First-principles data

| Compound | Space group | System | Functional | Remark | Result |
|---|---|---|---|---|---|
| Al2CuMg | Cmcm | r2SCAN structure, axes a < c < b | HSE06 + Boltzmann transport with a constant mean free path | the same calculation in r2SCAN missed its lab check | weak-field ordinary Hall coefficient at 295 K with the magnetic field along the a axis 2.58 ×10⁻¹⁰ m³/C; low-field Hall coefficient R_0 for H ∥ b at T = 295 K 3.38 ×10⁻¹⁰ m³/C; initial slope dρ_H/dB of the ordinary Hall resistivity at 295 K for B ∥ c (negative if electron-like) 2.75 ×10⁻¹⁰ m³/C; ordinary Hall effect (OHE) coefficient averaged over orientations at 295 K (weak field, negative for electrons) 2.90 ×10⁻¹⁰ m³/C |
| scandium rhodium germanide ScRhGe | P-62m | r2SCAN-optimized geometry | HSE06 + Boltzmann transport with a constant relaxation time | the same calculation in r2SCAN missed its lab check on Hall coefficients for a constant mean free path; the mean Hall coefficient's sign depends on the scattering that is assumed; so anisotropic that a polycrystal's value can lie far from the mean | weak-field ordinary Hall coefficient at 295 K with the magnetic field along the a axis 3.89 ×10⁻¹⁰ m³/C; initial slope dρ_H/dB of the ordinary Hall resistivity at 295 K for B ∥ c (negative if electron-like) 23.8 ×10⁻¹⁰ m³/C; ordinary Hall effect (OHE) coefficient averaged over orientations at 295 K (weak field, negative for electrons) 10.5 ×10⁻¹⁰ m³/C |
| Y3Pd4 | R-3 | r2SCAN structure | HSE06 + Boltzmann transport with a constant relaxation time | the same calculation in r2SCAN missed its lab check on Hall coefficients for a constant mean free path; the mean Hall coefficient's sign depends on the scattering that is assumed | weak-field ordinary Hall coefficient at 295 K with the magnetic field along the a axis -1.63 ×10⁻¹⁰ m³/C; initial slope dρ_H/dB of the ordinary Hall resistivity at 295 K for B ∥ c (negative if electron-like) 1.20 ×10⁻¹⁰ m³/C; ordinary Hall effect (OHE) coefficient averaged over orientations at 295 K (weak field, negative for electrons) -0.688 ×10⁻¹⁰ m³/C |
| PtPb4 | P4/nbm | r2SCAN structure | PBEsol + Boltzmann transport with a constant relaxation time | the same calculation in r2SCAN missed its lab check on Hall coefficients for a constant mean free path; the mean Hall coefficient's sign depends on the scattering that is assumed | weak-field ordinary Hall coefficient at 295 K with the magnetic field along the a axis 1.38 ×10⁻¹⁰ m³/C; initial slope dρ_H/dB of the ordinary Hall resistivity at 295 K for B ∥ c (negative if electron-like) -2.83 ×10⁻¹⁰ m³/C; ordinary Hall effect (OHE) coefficient averaged over orientations at 295 K (weak field, negative for electrons) -0.020 ×10⁻¹⁰ m³/C |
| CaPt2Ge2 | P4/nmm | r2SCAN structure | r²SCAN+SOC + Boltzmann transport with a constant mean free path | the same calculation in r2SCAN missed its lab check; the mean Hall coefficient's sign depends on the scattering that is assumed; so anisotropic that a polycrystal's value can lie far from the mean | weak-field ordinary Hall coefficient at 295 K with the magnetic field along the a axis 1.23 ×10⁻¹⁰ m³/C; initial slope dρ_H/dB of the ordinary Hall resistivity at 295 K for B ∥ c (negative if electron-like) 0.057 ×10⁻¹⁰ m³/C; ordinary Hall effect (OHE) coefficient averaged over orientations at 295 K (weak field, negative for electrons) 0.835 ×10⁻¹⁰ m³/C |
| zirconium tin sulfide Zr5Sn3S | P63/mcm | r2SCAN-optimized geometry | LAK + Boltzmann transport with a constant mean free path | the same calculation in r2SCAN missed its lab check; a component's sign depends on the scattering that is assumed; so anisotropic that a polycrystal's value can lie far from the mean | weak-field ordinary Hall coefficient at 295 K with the magnetic field along the a axis 0.044 ×10⁻¹⁰ m³/C; initial slope dρ_H/dB of the ordinary Hall resistivity at 295 K for B ∥ c (negative if electron-like) 1.49 ×10⁻¹⁰ m³/C; ordinary Hall effect (OHE) coefficient averaged over orientations at 295 K (weak field, negative for electrons) 0.525 ×10⁻¹⁰ m³/C |
| B19 AuCd | Pmma | r2SCAN structure, axes b < a < c | PBEsol + Boltzmann transport with a constant relaxation time | the same calculation in r2SCAN missed its lab check on Hall coefficients for a constant mean free path; the mean Hall coefficient's sign depends on the scattering that is assumed | weak-field ordinary Hall coefficient at 295 K with the magnetic field along the a axis 0.095 ×10⁻¹⁰ m³/C; low-field Hall coefficient R_0 for H ∥ b at T = 295 K -0.246 ×10⁻¹⁰ m³/C; initial slope dρ_H/dB of the ordinary Hall resistivity at 295 K for B ∥ c (negative if electron-like) 0.053 ×10⁻¹⁰ m³/C; ordinary Hall effect (OHE) coefficient averaged over orientations at 295 K (weak field, negative for electrons) -0.033 ×10⁻¹⁰ m³/C |
| rubidium silver fluoride RbAgF3 | I4/mcm | r2SCAN-optimized geometry | r²SCAN + Boltzmann transport with a constant mean free path | this method missed its lab check; the mean Hall coefficient's sign depends on the scattering that is assumed; the bands' parts of the mean Hall coefficient nearly cancel, so unequal scattering could change even its sign | weak-field ordinary Hall coefficient at 295 K with the magnetic field along the a axis -6.50 ×10⁻¹⁰ m³/C; initial slope dρ_H/dB of the ordinary Hall resistivity at 295 K for B ∥ c (negative if electron-like) 3.13 ×10⁻¹⁰ m³/C; ordinary Hall effect (OHE) coefficient averaged over orientations at 295 K (weak field, negative for electrons) -3.29 ×10⁻¹⁰ m³/C |
| CaAu4Cd2 | I4/mmm | r2SCAN structure | HSE06 + Boltzmann transport with a constant relaxation time | the same calculation in r2SCAN missed its lab check on Hall coefficients for a constant mean free path; a component's sign depends on the scattering that is assumed | weak-field ordinary Hall coefficient at 295 K with the magnetic field along the a axis 1.91 ×10⁻¹⁰ m³/C; initial slope dρ_H/dB of the ordinary Hall resistivity at 295 K for B ∥ c (negative if electron-like) 3.30 ×10⁻¹⁰ m³/C; ordinary Hall effect (OHE) coefficient averaged over orientations at 295 K (weak field, negative for electrons) 2.38 ×10⁻¹⁰ m³/C |
| Sc3Ni2Si3 | Cmcm | r2SCAN structure, axes a < b < c | PBEsol + Boltzmann transport with a constant relaxation time | the same calculation in r2SCAN missed its lab check on Hall coefficients for a constant mean free path | weak-field ordinary Hall coefficient at 295 K with the magnetic field along the a axis -3.23 ×10⁻¹⁰ m³/C; low-field Hall coefficient R_0 for H ∥ b at T = 295 K 4.76 ×10⁻¹⁰ m³/C; initial slope dρ_H/dB of the ordinary Hall resistivity at 295 K for B ∥ c (negative if electron-like) 9.53 ×10⁻¹⁰ m³/C; ordinary Hall effect (OHE) coefficient averaged over orientations at 295 K (weak field, negative for electrons) 3.69 ×10⁻¹⁰ m³/C |
| Y-Co-Ga compound Y2CoGa8 | P4/mmm | r2SCAN-optimized geometry | r²SCAN + Boltzmann transport with a constant mean free path | this method missed its lab check; so anisotropic that a polycrystal's value can lie far from the mean | weak-field ordinary Hall coefficient at 295 K with the magnetic field along the a axis -2.64 ×10⁻¹⁰ m³/C; initial slope dρ_H/dB of the ordinary Hall resistivity at 295 K for B ∥ c (negative if electron-like) -3.06 ×10⁻¹⁰ m³/C; ordinary Hall effect (OHE) coefficient averaged over orientations at 295 K (weak field, negative for electrons) -2.78 ×10⁻¹⁰ m³/C |
| Rb-Hg compound RbHg2 | Imma | r2SCAN-relaxed structure, a < b < c | r²SCAN+SOC + Boltzmann transport with a constant relaxation time | the same calculation in r2SCAN missed its lab check on Hall coefficients for a constant mean free path | weak-field ordinary Hall coefficient at 295 K with the magnetic field along the a axis -6.05 ×10⁻¹⁰ m³/C; low-field Hall coefficient R_0 for H ∥ b at T = 295 K -7.23 ×10⁻¹⁰ m³/C; initial slope dρ_H/dB of the ordinary Hall resistivity at 295 K for B ∥ c (negative if electron-like) -3.99 ×10⁻¹⁰ m³/C; ordinary Hall effect (OHE) coefficient averaged over orientations at 295 K (weak field, negative for electrons) -5.75 ×10⁻¹⁰ m³/C |
| B2 MgLu | - | r2SCAN-optimized geometry | r²SCAN + Boltzmann transport with a constant mean free path | this method missed its lab check; the mean Hall coefficient's sign depends on the scattering that is assumed; the bands' parts of the mean Hall coefficient nearly cancel, so unequal scattering could change even its sign | initial slope dρ_H/dB of the ordinary Hall resistivity at 295 K (negative if electron-like) 0.431 ×10⁻¹⁰ m³/C |
| PtTe | R-3m | - | PBEsol + Boltzmann transport with electron-phonon scattering | the same calculation in r2SCAN missed its lab check on Hall coefficients for a constant mean free path; without dispersion, so weakly bound layers or chains may lie too far apart | weak-field ordinary Hall coefficient at 295 K with the magnetic field along the a axis 1.67 ×10⁻¹⁰ m³/C; initial slope dρ_H/dB of the ordinary Hall resistivity at 295 K for B ∥ c (negative if electron-like) 2.05 ×10⁻¹⁰ m³/C; ordinary Hall effect (OHE) coefficient averaged over orientations at 295 K (weak field, negative for electrons) 1.79 ×10⁻¹⁰ m³/C; μ_Hall (295 K, e-ph scattering only, from direction-averaged quantities) 15 cm2/V·s |
| CuAl2-type dimolybdenum boride | - | r2SCAN-optimized geometry | PBEsol + Boltzmann transport with a constant mean free path | the same calculation in r2SCAN missed its lab check; the lattice has imaginary phonons at 295 K in one or more functionals | weak-field ordinary Hall coefficient at 295 K with the magnetic field along the a axis -1.31 ×10⁻¹⁰ m³/C; initial slope dρ_H/dB of the ordinary Hall resistivity at 295 K for B ∥ c (negative if electron-like) -0.068 ×10⁻¹⁰ m³/C; ordinary Hall effect (OHE) coefficient averaged over orientations at 295 K (weak field, negative for electrons) -0.900 ×10⁻¹⁰ m³/C |
| tetragonal pentatantalum trisilicide | - | r2SCAN-optimized geometry | LAK + Boltzmann transport with a constant relaxation time | the same calculation in r2SCAN missed its lab check on Hall coefficients for a constant mean free path | weak-field ordinary Hall coefficient at 295 K with the magnetic field along the a axis -4.30 ×10⁻¹⁰ m³/C; initial slope dρ_H/dB of the ordinary Hall resistivity at 295 K for B ∥ c (negative if electron-like) -7.10 ×10⁻¹⁰ m³/C; ordinary Hall effect (OHE) coefficient averaged over orientations at 295 K (weak field, negative for electrons) -5.23 ×10⁻¹⁰ m³/C |
| Li-Rh-Ga compound Li2RhGa | F-43m | r2SCAN-optimized geometry | r²SCAN+SOC + Boltzmann transport with a constant mean free path | the same calculation in r2SCAN missed its lab check; the mean Hall coefficient's sign depends on the scattering that is assumed | initial slope dρ_H/dB of the ordinary Hall resistivity at 295 K (negative if electron-like) -0.294 ×10⁻¹⁰ m³/C |
| palladium gallium phosphide Pd5GaP | P4/mmm | r2SCAN-optimized geometry | r²SCAN+SOC + Boltzmann transport with a constant mean free path | the same calculation in r2SCAN missed its lab check; the lattice has imaginary phonons at 295 K in one or more functionals; the mean Hall coefficient's sign depends on the scattering that is assumed | weak-field ordinary Hall coefficient at 295 K with the magnetic field along the a axis -3.09 ×10⁻¹⁰ m³/C; initial slope dρ_H/dB of the ordinary Hall resistivity at 295 K for B ∥ c (negative if electron-like) -1.17 ×10⁻¹⁰ m³/C; ordinary Hall effect (OHE) coefficient averaged over orientations at 295 K (weak field, negative for electrons) -2.45 ×10⁻¹⁰ m³/C |
| ZrTe3 (zirconium tritelluride) | P21/m | after r2SCAN structural relaxation, unit cell with b < a < c | r²SCAN+SOC + Boltzmann transport with a constant mean free path | the same calculation in r2SCAN missed its lab check; without dispersion, so weakly bound layers or chains may lie too far apart; a component's sign depends on the scattering that is assumed; so anisotropic that a polycrystal's value can lie far from the mean; numerically unsure, as it hardly conducts in one direction | ordinary Hall effect (OHE) coefficient averaged over orientations at 295 K (weak field, negative for electrons) -15.0 ×10⁻¹⁰ m³/C |
| La-Au-Bi compound LaAuBi2 | P4/nmm | r2SCAN-optimized geometry | PBEsol + Boltzmann transport with a constant relaxation time | the same calculation in r2SCAN missed its lab check on Hall coefficients for a constant mean free path; without dispersion, so weakly bound layers or chains may lie too far apart; may not be converged; so anisotropic that a polycrystal's value can lie far from the mean | weak-field ordinary Hall coefficient at 295 K with the magnetic field along the a axis -6.56 ×10⁻¹⁰ m³/C; initial slope dρ_H/dB of the ordinary Hall resistivity at 295 K for B ∥ c (negative if electron-like) -1.32 ×10⁻¹⁰ m³/C; ordinary Hall effect (OHE) coefficient averaged over orientations at 295 K (weak field, negative for electrons) -4.81 ×10⁻¹⁰ m³/C |
| Nb-Ga compound Nb5Ga13 | Cmmm | r²SCAN geometry, c < a < b setting | LAK + Boltzmann transport with a constant relaxation time | the same calculation in r2SCAN missed its lab check on Hall coefficients for a constant mean free path; so anisotropic that a polycrystal's value can lie far from the mean | weak-field ordinary Hall coefficient at 295 K with the magnetic field along the a axis 3.50 ×10⁻¹⁰ m³/C; low-field Hall coefficient R_0 for H ∥ b at T = 295 K 7.86 ×10⁻¹⁰ m³/C; initial slope dρ_H/dB of the ordinary Hall resistivity at 295 K for B ∥ c (negative if electron-like) 5.22 ×10⁻¹⁰ m³/C; ordinary Hall effect (OHE) coefficient averaged over orientations at 295 K (weak field, negative for electrons) 5.52 ×10⁻¹⁰ m³/C |
| platinum cadmium arsenide Pt5CdAs | P4/mmm | r2SCAN-optimized geometry | LAK + Boltzmann transport with a constant mean free path | the same calculation in r2SCAN missed its lab check | weak-field ordinary Hall coefficient at 295 K with the magnetic field along the a axis 6.22 ×10⁻¹⁰ m³/C; initial slope dρ_H/dB of the ordinary Hall resistivity at 295 K for B ∥ c (negative if electron-like) 3.57 ×10⁻¹⁰ m³/C; ordinary Hall effect (OHE) coefficient averaged over orientations at 295 K (weak field, negative for electrons) 5.33 ×10⁻¹⁰ m³/C |
| L10 RhV | - | r2SCAN-optimized geometry | PBEsol + Boltzmann transport with a constant mean free path | the same calculation in r2SCAN missed its lab check; the lattice has imaginary phonons at 295 K in one or more functionals | weak-field ordinary Hall coefficient at 295 K with the magnetic field along the a axis 0.889 ×10⁻¹⁰ m³/C; initial slope dρ_H/dB of the ordinary Hall resistivity at 295 K for B ∥ c (negative if electron-like) 0.400 ×10⁻¹⁰ m³/C; ordinary Hall effect (OHE) coefficient averaged over orientations at 295 K (weak field, negative for electrons) 0.726 ×10⁻¹⁰ m³/C |
| LaCo2B2 | I4/mmm | r2SCAN structure | HSE06 + Boltzmann transport with a constant mean free path | the same calculation in r2SCAN missed its lab check | weak-field ordinary Hall coefficient at 295 K with the magnetic field along the a axis 1.41 ×10⁻¹⁰ m³/C; initial slope dρ_H/dB of the ordinary Hall resistivity at 295 K for B ∥ c (negative if electron-like) 4.81 ×10⁻¹⁰ m³/C; ordinary Hall effect (OHE) coefficient averaged over orientations at 295 K (weak field, negative for electrons) 2.54 ×10⁻¹⁰ m³/C |
| WAs2 (tungsten diarsenide) | C2/m | r2SCAN-relaxed structure, b < c < a | r²SCAN + Boltzmann transport with a constant relaxation time | this method missed its lab check on Hall coefficients for a constant mean free path; a component's sign depends on the scattering that is assumed; so anisotropic that a polycrystal's value can lie far from the mean | ordinary Hall effect (OHE) coefficient averaged over orientations at 295 K (weak field, negative for electrons) -1.41 ×10⁻¹⁰ m³/C |
| Zr-Ga compound ZrGa | I41/amd | - | r²SCAN + Boltzmann transport with electron-phonon scattering | this method missed its lab check on Hall coefficients for a constant mean free path; so anisotropic that a polycrystal's value can lie far from the mean | weak-field ordinary Hall coefficient at 295 K with the magnetic field along the a axis 0.666 ×10⁻¹⁰ m³/C; initial slope dρ_H/dB of the ordinary Hall resistivity at 295 K for B ∥ c (negative if electron-like) 1.76 ×10⁻¹⁰ m³/C; ordinary Hall effect (OHE) coefficient averaged over orientations at 295 K (weak field, negative for electrons) 1.03 ×10⁻¹⁰ m³/C; μ_Hall (295 K, e-ph scattering only, from direction-averaged quantities) 3.2 cm2/V·s |
| yttrium rhodium silicide Y4Rh9Si5 | R-3m | r2SCAN-optimized geometry | r²SCAN + Boltzmann transport with a constant relaxation time | this method missed its lab check on Hall coefficients for a constant mean free path; so anisotropic that a polycrystal's value can lie far from the mean | weak-field ordinary Hall coefficient at 295 K with the magnetic field along the a axis 4.04 ×10⁻¹⁰ m³/C; initial slope dρ_H/dB of the ordinary Hall resistivity at 295 K for B ∥ c (negative if electron-like) 8.12 ×10⁻¹⁰ m³/C; ordinary Hall effect (OHE) coefficient averaged over orientations at 295 K (weak field, negative for electrons) 5.40 ×10⁻¹⁰ m³/C |
| B20 rhodium silicide | P213 | - | r²SCAN + Boltzmann transport with electron-phonon scattering | this method missed its lab check on Hall coefficients for a constant mean free path | initial slope dρ_H/dB of the ordinary Hall resistivity at 295 K (negative if electron-like) -55.3 ×10⁻¹⁰ m³/C; Hall mobility limited by electron-phonon scattering at T = 295 K 86 cm2/V·s |
| BaNiO3-type barium titanium selenide | - | r2SCAN-optimized geometry | PBEsol + Boltzmann transport with a constant relaxation time | the same calculation in r2SCAN missed its lab check on Hall coefficients for a constant mean free path; without dispersion, so weakly bound layers or chains may lie too far apart; so anisotropic that a polycrystal's value can lie far from the mean | weak-field ordinary Hall coefficient at 295 K with the magnetic field along the a axis 4.81 ×10⁻¹⁰ m³/C; initial slope dρ_H/dB of the ordinary Hall resistivity at 295 K for B ∥ c (negative if electron-like) 100 ×10⁻¹⁰ m³/C; ordinary Hall effect (OHE) coefficient averaged over orientations at 295 K (weak field, negative for electrons) 36.6 ×10⁻¹⁰ m³/C |
| MgZn2-type Au2K | - | r2SCAN-optimized geometry | r²SCAN + Boltzmann transport with a constant mean free path | this method missed its lab check | weak-field ordinary Hall coefficient at 295 K with the magnetic field along the a axis -0.719 ×10⁻¹⁰ m³/C; initial slope dρ_H/dB of the ordinary Hall resistivity at 295 K for B ∥ c (negative if electron-like) -5.10 ×10⁻¹⁰ m³/C; ordinary Hall effect (OHE) coefficient averaged over orientations at 295 K (weak field, negative for electrons) -2.18 ×10⁻¹⁰ m³/C |
| Y3AlC3 | Pmma | r2SCAN structure, axes b < a < c | HSE06 + Boltzmann transport with a constant mean free path | the same calculation in r2SCAN missed its lab check; without dispersion, so weakly bound layers or chains may lie too far apart; the mean Hall coefficient's sign depends on the scattering that is assumed; so anisotropic that a polycrystal's value can lie far from the mean | weak-field ordinary Hall coefficient at 295 K with the magnetic field along the a axis 3.68 ×10⁻¹⁰ m³/C; low-field Hall coefficient R_0 for H ∥ b at T = 295 K 0.059 ×10⁻¹⁰ m³/C; initial slope dρ_H/dB of the ordinary Hall resistivity at 295 K for B ∥ c (negative if electron-like) -0.708 ×10⁻¹⁰ m³/C; ordinary Hall effect (OHE) coefficient averaged over orientations at 295 K (weak field, negative for electrons) 1.01 ×10⁻¹⁰ m³/C |
| Sr-In compound SrIn2 | P63/mmc | r2SCAN-optimized geometry | r²SCAN + Boltzmann transport with a constant relaxation time | this method missed its lab check on Hall coefficients for a constant mean free path; the mean Hall coefficient's sign depends on the scattering that is assumed; may not be converged; so anisotropic that a polycrystal's value can lie far from the mean | weak-field ordinary Hall coefficient at 295 K with the magnetic field along the a axis 82.1 ×10⁻¹⁰ m³/C; initial slope dρ_H/dB of the ordinary Hall resistivity at 295 K for B ∥ c (negative if electron-like) -10.8 ×10⁻¹⁰ m³/C; ordinary Hall effect (OHE) coefficient averaged over orientations at 295 K (weak field, negative for electrons) 51.1 ×10⁻¹⁰ m³/C |